DFT results

When the band of the Si-O stretch of OH bonded to Si (mixed with the bend of OH bonded to Si; motion of the slab's own bonds; the 2nd highest in wavenumber of 3 such; 3 modes per cell) at the reacting site after the step O-H* + SiPh(OMe)3 → O-SiPh(OMe)2* + MeOH on SiO₂(101) (α-cristobalite, 4.9 single silanols/nm²) (1.6 nm² cell) is calculated with rev-vdW-DF2 (remark: not checked against measurements; the product may have lower forms), the infrared intensity (per cell, field normal to the surface) is 130 km/mol.